Computed values

Within r2SCAN, for the best-conducting or the mean polarisation, Ge1 Hf1 S1 (P4/nmm, no. 129) (wavelength: 633, thickness: 10) is found to have a lowest plasmon energy (best-conducting or mean polarization) of 20.46 eV.
Within PBE, for the best-conducting or the mean polarisation, the Ba-Sr-Zn compound BaSrZn (I4mm, no. 107) (wavelength: 633, thickness: 10) is found to have a lowest plasmon energy (best-conducting or mean polarization) of 8.04 eV.
Within PBEsol, for the best-conducting or the mean polarisation, the calcium tantalum nitride CaTaN₂ (P6₃/mmc, no. 194) (wavelength: 555, thickness: 200) is found to have a lowest plasmon energy (best-conducting or mean polarization) of 1.81 eV.
Within r2SCAN, for the best-conducting or the mean polarisation, the Li-Pd-Sn compound Li₂PdSn₂ (I4₁/amd, no. 141) (remark: above a zero of ε1 at 2.56 eV that is too damped to count) is found to have a lowest plasmon energy (best-conducting or mean polarization) of 12.64 eV.
Within r2SCAN+rVV10, for the best-conducting or the mean polarisation, In2 Sb1 Te1 (P4/mmm, no. 123) is found to have a lowest plasmon energy (best-conducting or mean polarization) of 13.88 eV.
the platinum gallium germanide PtGaGe (F4̄3m, no. 216) was studied in r2SCAN, for the best-conducting or the mean polarisation, where its lowest plasmon energy (best-conducting or mean polarization) equals 15.60 eV.
Within r2SCAN+rVV10, for the best-conducting or the mean polarisation, the zirconium bismuth antimonide Zr₃Bi₂Sb (Cmcm, no. 63) is found to have a lowest plasmon energy (best-conducting or mean polarization) of 16.89 eV.
Within PBEsol, for the best-conducting or the mean polarisation, the Cs-Pt-Au compound Cs₄PtAu₃ (C2/m, no. 12) (wavelength: 1064, thickness: 10) is found to have a lowest plasmon energy (best-conducting or mean polarization) of 5.65 eV.
Within r2SCAN, for the best-conducting or the mean polarisation, the Pd-Cu-Zn compound PdCu₃Zn₄ (Im3̄m, no. 229) is found to have a lowest plasmon energy (best-conducting or mean polarization) of 2.77 eV.
Within r2SCAN+rVV10, for the best-conducting or the mean polarisation, anti-CdI2-type Ta₂C is found to have a lowest plasmon energy (best-conducting or mean polarization) of 22.70 eV.
the zinc carbide ZnC₅ (P3̄m1, no. 164) was studied in r2SCAN+rVV10, for the best-conducting or the mean polarisation, where its lowest plasmon energy (best-conducting or mean polarization) equals 7.63 eV.
Within r2SCAN, for the best-conducting or the mean polarisation, Ni2GaAl2Ge (P-4m2) is found to have a lowest plasmon energy (best-conducting or mean polarization) of 16.88 eV.
the zirconium indium lead carbide Zr₂In₂Pb₅C (P3̄m1, no. 164) was studied in r2SCAN, for the best-conducting or the mean polarisation, where its lowest plasmon energy (best-conducting or mean polarization) equals 13.01 eV.
Within r2SCAN, for the best-conducting or the mean polarisation, LiCu2Ge (Fm-3m) is found to have a lowest plasmon energy (best-conducting or mean polarization) of 2.12 eV.
Within r2SCAN+rVV10, for the best-conducting or the mean polarisation, the calcium telluride CaTe₃ (Im3̄m, no. 229) is found to have a lowest plasmon energy (best-conducting or mean polarization) of 3.14 eV.
Within r2SCAN, for the best-conducting or the mean polarisation, Ac1 Se1 Te1 (P4/nmm, no. 129) is found to have a lowest plasmon energy (best-conducting or mean polarization) of 2.26 eV.